Calculated properties

* NiAsO₃ in P3̄1m, trigonal: r²SCAN+U+rVV10 net spin moment 0.0 μ_B/atom
* La₄Ge₃ in I4̄3d, cubic: r2SCAN meta-GGA elongation of the crystal's equilibrium form 1, Wulff shape flatness 1, Wulff-shape surface energy Σγ_hkl A_hkl/ΣA_hkl 0.99 J m⁻², ΔEf (5 nm particle) -0.750 eV/atom, degree of sphericity of the equilibrium crystal habit 0.98, A({100})/A_total from the Wulff construction 6 %
* MgGaH₅ in Pnma, orthorhombic: HSE06 hybrid DFT computed direct band gap 4.90 eV, computed electronic band gap Eg with SOC included 4.85 eV
* TlInS2-III in P63/mmc, (0001) surface: r²SCAN+rVV10 CBM depth below vacuum (semi-local functional) 3.65 eV, semilocal ionisation potential IP = E_vac − EV 4.10 eV
* La3MgAlS7 in P63, (11-20) surface: the study of adsorption in HSE06+D4 (starting from r²SCAN's structures) CO adsorption energy (HSE06+D4) -0.51 eV
* Ca3Bi2Ge3O12 in Ia-3d: r2SCAN meta-GGA clamped-ion permittivity ε∞ computed with the r2SCAN functional 4.09
* rubidium ferrate(VI) in Pnma, orthorhombic, (010) slab: r2SCAN meta-GGA γ_surf 0.3 J m⁻²
* TlHgSe in P2₁/c, monoclinic: r2SCAN meta-GGA net spin moment 0.0 μ_B/atom
* Sr3Au4Ge4 in Immm: isotropic Eliashberg theory in r²SCAN isotropic Eliashberg Tc (r2SCAN) 1.8 K
* NaCl-type praseodymium(III) nitride: r2SCAN meta-GGA (remark: 4f moments left out) net spin moment 0.0 μ_B/atom
* orthorhombic Ni₄Nb₂O₉ in Pbcn, orthorhombic: r²SCAN+U+rVV10 net spin moment 0.0 μ_B/atom
* Ni₄Ga₃Ge in R3, rhombohedral: r2SCAN meta-GGA spin polarization of the current (negative for minority spin) 0.00 %, smallest principal value of the plasma frequency tensor 4.09 eV, ωp (maximum over directions) 4.26 eV, ρλ figure of merit 17.2 10⁻¹⁶ Ω m², ρ × λ (best axis) 16.5 10⁻¹⁶ Ω m², ρλ along the worst axis 17.6 10⁻¹⁶ Ω m²
* AgAsS in Pnma, orthorhombic: r2SCAN meta-GGA elongation of the crystal's equilibrium form 1.05, Wulff shape flatness 1.164, area fraction of the dominant facet family in the Wulff shape 30 %, Wulff-shape surface energy Σγ_hkl A_hkl/ΣA_hkl 0.36 J m⁻², ΔEf (5 nm particle) -0.051 eV/atom
* Ag3TaSe4 in P-43m: r2SCAN meta-GGA clamped-ion permittivity ε∞ computed with the r2SCAN functional 4.97
* Ga4GeSb2Se in I-4, (110) surface, slab: large: the study of adsorption in HSE06+D4 (starting from r²SCAN+rVV10's structures) CO adsorption energy (HSE06+D4) -0.47 eV
* ternary skutterudite Ge₃Ir₂S₃: r²SCAN+rVV10 atomic volume 18 Å³/atom
* Mg3SeS2 in Cc, neutral Mg vacancy, Mg-rich: r2SCAN meta-GGA E_f 6.0 eV
* Ga₂AlTe₃ in C2/m, monoclinic: r²SCAN+rVV10 net spin moment 0.0 μ_B/atom
* 3R-LaCuO₂: r2SCAN meta-GGA net spin moment 0.0 μ_B/atom
* cadmium metagermanate ilmenite: DD-RSH-CAM with spin-orbit coupling computed bandgap difference (lowest direct − fundamental, DD-RSH-CAM) 0.13 eV
* Sb3Te2 in C2/m: r²SCAN+D4 net spin moment 0.0 μ_B/atom
* BiCd2AlO6 in R3: an optimally tuned hybrid (PBE-based, with a spin-orbit correction) computed lowest direct band gap minus fundamental band gap from the optimally tuned hybrid 0.08 eV
* Ba₂NbN₃ in C2/c, monoclinic: r2SCAN meta-GGA atomic volume 20 Å³/atom
* MgCr₂F₁₂ in P1̄, triclinic: r²SCAN+rVV10 atomic volume 12 Å³/atom